## Ta3B in P2/m
r2SCAN meta-GGA results
energy of formation: -0.44 eV per atom

## K4PbO4 in P-1
r2SCAN meta-GGA results
energy of formation: -1.41 eV per atom

## ReCuN$_{2}$ in P6$_{3}$/mmc
r2SCAN meta-GGA results
energy of formation: -0.17 eV per atom

## Al$_{8}$Fe$_{7}$ in C222$_{1}$
r2SCAN meta-GGA results
energy of formation: -0.22 eV per atom

## Ge$_{2}$N in Cc
r2SCAN meta-GGA results
energy of formation: -0.01 eV per atom

## FeTa$_{2}$O$_{6}$ (iron(II) tantalate) in P-1
r²SCAN+U+rVV10 results
energy of formation: -2.70 eV per atom

## Al2O(P2O7) in C2/c
r2SCAN meta-GGA results
energy of formation: -2.77 eV per atom
experiment: AlPO4 (phase not stated): formation enthalpy = -1733.8 kJ/mol (single crystal, 298 K)

## HfRhAg$_{2}$O$_{5}$ in P2$_{1}$
r2SCAN meta-GGA results
energy of formation: -1.52 eV per atom

## AgRu$_{2}$Ge in P2$_{1}$
r2SCAN meta-GGA results
energy of formation: -0.06 eV per atom

## ZnGa2O2 in P63/mmc
r2SCAN meta-GGA results
energy of formation: -1.05 eV per atom

## TiMo6Co in R-3m
r2SCAN meta-GGA results
energy of formation: -0.03 eV per atom

## RuSiO$_{4}$ in Pmma
r2SCAN meta-GGA results
energy of formation: -1.91 eV per atom